With r2SCAN+D3(BJ), we obtain for the (001) surface of Mg6Sn5Bi in Immm, No. 71 (t_film = 7.2 Å) (remark: doubtful) a workfunction of 4.00 eV.
Calculations on the (001) surface of CaMgIn in Pnma (13.1 Å film) with AM05 yield a workfunction of 2.40 eV.